HSE06 predicts that Sb on C's site in C [Fd-3m] (charge +1) (remark: from a small supercell, whose images affect the defect strongly) has an on-site force constant of Sb (in any direction) of 62.2 eV/Å².

r2SCAN + T-matrix and Boltzmann transport predicts that a vanadium-for-Al substitution in sapphire (aluminium oxide) (charge -1, 3 unpaired electrons, no free-carrier scattering, 1e20 defects/cm³, averaged over directions) (remark: this method missed its lab check on dopants that give free carriers; the defect's scattering is probably a little low; leaves out scattering by the defect's spin or reorientation) has a reduction of the lattice thermal conductivity at 300 K of 12 % and an added thermal resistivity at 300 K of 3.5 m K/kW.